Compound & Symmetry & Case & Method & Average volume per atom [Å³/atom] \\
\hline
CaPtPb2O6 & Cmmm & at 7.5 GPa & HSE & 13.2 \\